Computed values

gaseous CrO2F2⁻, doublet, anion of: difluorodioxochromium by ωB97X-D3(BJ) => q_Hirshfeld(Cr) 0.64 e, net charge on each O atom from Hirshfeld population analysis -0.45 e, net charge on each F atom from Hirshfeld population analysis -0.37 e, Hirshfeld atomic spin population of chromium 0.99, Hirshfeld spin density on each oxygen atom -0.04, Hirshfeld spin density on each fluorine atom 0.05
gaseous CrBr4, name: chromium tetrabromide by ωB97X-D3(BJ) => q_Hirshfeld(Cr) 0.41 e, net charge on each Br atom from Hirshfeld population analysis -0.10 e, Hirshfeld atomic spin population of chromium 2.01, Hirshfeld spin density on each bromine atom 0.00
gaseous CrOCl3, name: trichlorooxochromium by ωB97X-D3(BJ) => q_Hirshfeld(Cr) 0.61 e, q_Hirshfeld(O) -0.20 e, lowest Hirshfeld partial charge on any Cl atom -0.15 e, most positive Cl net atomic charge by Hirshfeld partitioning -0.13 e, Hirshfeld atomic spin population of chromium 0.98, Hirshfeld atomic spin population of oxygen -0.12
gaseous Cr(PF3)2⁻, sextet, anion of: bis(trifluorophosphine)chromium by ωB97X-D3(BJ) => q_Hirshfeld(Cr) -0.32 e, Hirshfeld charge on each trifluorophosphine ligand -0.34 e, Hirshfeld atomic spin population of chromium 4.86, Hirshfeld spin population on each trifluorophosphine ligand 0.07